Within DFT-PBEsol, Ba$_2$CoLaO$_6$ (Fm-3m, no. 225) (-1% equibiaxial strain in (001)) is found to have a total magnetic moment per atom of 0.20 Bohr magnetons per atom.